Simulation summary

Calculations on a shorted capacitor of polar (Pca21) Hf0.5Zr0.5O2 (111) between Ru(0001) electrodes (6 cation planes thick, ordered alloy, hcp Ru strained to fit the film, abrupt single-domain model, polarization counted from cubic fluorite, with Y in place of all the outermost cations and 1/2 O removed for each outermost cation at its top interface, at the bottom electrode) with r²SCAN+rVV10 (remark: this method missed its lab check; includes any change in the interface's bonding) yield a ΔΦ_B for electrons (P away from electrode − P toward electrode) of -0.23 eV, a change in electron Schottky barrier height on polarization reversal, scaled to a thick film (P away from minus toward the electrode) of -0.23 eV and an effective screening length λ_eff of -0.033 Å.
Calculations on FE Hf₀.₅Zr₀.₅O₂(001) (Pca2_1) between Si-terminated CoSi₂(001) plates with no voltage across them (ordered alloy slab spanning 8 cation planes, fluorite-phase CoSi₂ constrained to the film's in-plane lattice, one domain, abrupt interfaces, polarization defined against cubic fluorite) with PBEsol on r²SCAN+rVV10 geometries (remark: the same calculation in r2SCAN+rVV10 missed its lab check; the electrode is strained by up to 5.1%; includes any change in the interface's bonding) yield a ΔΦ_B for electrons (P away from electrode − P toward electrode) of 0.08 eV.
Calculations on a shorted capacitor of wurtzite AlN (0001) between RhAl(110) electrodes (8 cation planes thick, CsCl-type RhAl strained to fit the film, abrupt single-domain model) with RPBE on r²SCAN+rVV10 geometries (remark: the same calculation in r2SCAN+rVV10 missed its lab check; the electrode is strained by up to 6.4%; sensitive to the k-mesh; includes any change in the interface's bonding) yield a ΔΦ_B for electrons (P away from electrode − P toward electrode) of 0.15 eV.
With r²SCAN+rVV10, we obtain for FE Hf₀.₅Zr₀.₅O₂(111) (Pca2_1) between (111)-oriented aluminum plates with no voltage across them (single-domain ordered-alloy film of 6 cation layers, abrupt interfaces, fcc-Al coherently strained to the film, cubic fluorite as the polarization reference) (remark: this method missed its lab check; includes any change in the interface's bonding) a ΔΦ_B for electrons (P away from electrode − P toward electrode) of -0.07 eV, a change in electron Schottky barrier height on polarization reversal, scaled to a thick film (P away from minus toward the electrode) of -0.07 eV and an effective screening length λ_eff of -0.010 Å.
With LDA on r²SCAN+rVV10 geometries, we obtain for an MFM capacitor at V = 0 (film: Pca21 Hf₀.₅Zr₀.₅O₂ (001), both electrodes: TiN (111) with Ti termination) (8 cation planes thick, ordered alloy, rock-salt TiN strained to fit the film, abrupt single-domain model, polarization counted from cubic fluorite, with 1/6 O removed for each outermost cation at its top interface, at the bottom electrode) (remark: the same calculation in r2SCAN+rVV10 missed its lab check; a band edge is near the Fermi level in r2SCAN+rVV10, so carriers may spill into the film; includes any change in the interface's bonding) a ΔΦ_B for electrons (P away from electrode − P toward electrode) of 0.25 eV.
With RPBE on r²SCAN+rVV10 geometries, we obtain for the WN(0001)/w-GaN(0001)/WN(0001) junction in short circuit with N termination of both electrodes (film thickness 8 cation planes, NiAs-structured WN strained in-plane to match the film, atomically sharp interfaces, single-domain state) (remark: the same calculation in r2SCAN+rVV10 missed its lab check; an electrode reconstructed; includes any change in the interface's bonding) a ΔΦ_B for electrons (P away from electrode − P toward electrode) of -0.05 eV.
Calculations on a shorted capacitor of tetragonal (P4mm) BaTiO3 (001) between SrO-ended SrRuO3(001) electrodes (17 cation planes thick, ending in TiO2, cubic perovskite SrRuO3 strained to fit the film, abrupt single-domain model, with Zr in place of all the outermost cations at its top interface, at the top electrode) with PBEsol with a finer k-mesh on r²SCAN+rVV10 geometries (remark: the same calculation in r2SCAN+rVV10 missed its lab check; a band edge is near the Fermi level in r2SCAN+rVV10, so carriers may spill into the film; includes any change in the interface's bonding) yield a ΔΦ_B for electrons (P away from electrode − P toward electrode) of 0.24 eV.
Calculations on a shorted capacitor of wurtzite Al0.67Sc0.33N (0001) between Al-ended IrAl(001) electrodes (8 cation planes thick, ordered alloy with zigzag chains of the rarer cation, CsCl-type IrAl strained to fit the film, abrupt single-domain model) with LDA on r²SCAN+rVV10 geometries (remark: the same calculation in r2SCAN+rVV10 missed its lab check; the electrode is strained by up to 5.7%; a band edge may be pinned at the Fermi level; includes any change in the interface's bonding) yield a ΔΦ_B for electrons (P away from electrode − P toward electrode) of -1.10 eV.
Calculations on a tetragonal BaTiO₃(001) thin film (space group P4mm) with silver (001) top and bottom electrodes shorted together (17 cation planes thick, ending in TiO2, fcc Ag strained to fit the film, abrupt single-domain model) with TASK on r²SCAN+rVV10 geometries (remark: the same calculation in r2SCAN+rVV10 missed its lab check; sensitive to the k-mesh; sensitive to spin; carriers spilled into the film in r2SCAN+rVV10, so barriers and fields reflect a pinned band edge, not the interface; includes any change in the interface's bonding) yield a ΔΦ_B for electrons (P away from electrode − P toward electrode) of 0.07 eV.
Calculations on FE Hf₀.₅Zr₀.₅O₂(001) (Pca2_1) between Si-terminated WSi₂(001) plates with no voltage across them (8 cation planes thick, ordered alloy, tetragonal WSi2 strained to fit the film, abrupt single-domain model, polarization counted from cubic fluorite) with TASK on r²SCAN+rVV10 geometries (remark: the same calculation in r2SCAN+rVV10 missed its lab check; includes any change in the interface's bonding) yield a ΔΦ_B for electrons (P away from electrode − P toward electrode) of -0.72 eV.
Calculations on a wurtzite Al₀.₇₅Sc₀.₂₅N(0001) film sandwiched between two Cu(111) electrodes under short-circuit boundary conditions (t_FE = 8 cation layers, ordered alloy (minority-cation zigzag chains), Cu (fcc) strained to the FE, abrupt interfaces, single domain) with PBEsol on r²SCAN+rVV10 geometries (remark: the same calculation in r2SCAN+rVV10 missed its lab check; includes any change in the interface's bonding) yield a ΔΦ_B for electrons (P away from electrode − P toward electrode) of -0.06 eV.
Calculations on the Ta/o-Hf₀.₅Zr₀.₅O₂/Ta stack in short circuit ((001)-oriented Pca2_1 film, (110)-oriented metal) (8 cation layers thick, ordered alloy, bcc Ta strained to match the film, abrupt interfaces, single domain, polarization referenced to cubic fluorite) with r²SCAN+rVV10 (remark: this method missed its lab check; includes any change in the interface's bonding) yield a ΔΦ_B for electrons (P away from electrode − P toward electrode) of -0.37 eV, a change in electron Schottky barrier height on polarization reversal, scaled to a thick film (P away from minus toward the electrode) of -0.33 eV and an effective screening length λ_eff of -0.027 Å.
Calculations on a shorted capacitor of polar (Pca21) Hf0.5Zr0.5O2 (001) between NbN(001) electrodes (8 cation planes thick, ordered alloy, rock-salt NbN strained to fit the film, abrupt single-domain model, polarization counted from cubic fluorite) with r²SCAN+rVV10 (remark: this method missed its lab check; the electrode is strained by up to 6.6%; includes any change in the interface's bonding) yield a ΔΦ_B for electrons (P away from electrode − P toward electrode) of 0.81 eV, a change in electron Schottky barrier height on polarization reversal, scaled to a thick film (P away from minus toward the electrode) of 1.09 eV and an effective screening length λ_eff of 0.088 Å.
With RPBE on r²SCAN+rVV10 geometries, we obtain for a RuAl(110)/FE-Hf₀.₅Zr₀.₅O₂(001) (Pca2_1)/RuAl(110) junction at zero bias (short circuit) (6-cation-plane slab with ordered cations, RuAl in the CsCl structure epitaxially strained to the slab, atomically abrupt contacts, no domain walls, zero of polarization at cubic fluorite) (remark: the same calculation in r2SCAN+rVV10 missed its lab check; the film is so thin that its interfaces distort its middle; includes any change in the interface's bonding) a ΔΦ_B for electrons (P away from electrode − P toward electrode) of 0.08 eV.
Calculations on FE ZrO₂(001) (Pca2_1) between Si-terminated CoSi₂(001) plates with no voltage across them (8-cation-layer film, CaF2-type CoSi₂ electrodes strained to the film's lattice, monodomain, sharp interfaces, polarization referenced to the cubic fluorite phase) with RPBE on r²SCAN+rVV10 geometries (remark: the same calculation in r2SCAN+rVV10 missed its lab check; includes any change in the interface's bonding) yield a ΔΦ_B for electrons (P away from electrode − P toward electrode) of 0.01 eV.
Calculations on a wurtzite ZnO(0001) film sandwiched between two Ir(111) electrodes under short-circuit boundary conditions (monodomain ferroelectric 8 cation layers thick, fcc Ir constrained to its in-plane lattice, abrupt interfaces) with RPBE on r²SCAN+rVV10 geometries (remark: the same calculation in r2SCAN+rVV10 missed its lab check; carriers spilled into the film in r2SCAN+rVV10, so barriers and fields reflect a pinned band edge, not the interface; includes any change in the interface's bonding) yield a ΔΦ_B for electrons (P away from electrode − P toward electrode) of -0.86 eV.